α-cristobalite SiO₂(101) at a single-silanol coverage of 4.9 groups/nm², etch step (*O)3Si(SH) + H2O(g) → (*O)3Si(OH) + H2S(g) (H2O replacing SH), simulation cell of 1.63 nm²
functional: r2SCAN+rVV10
equilibrium length of the product's new Si-O bond: 1.63 Å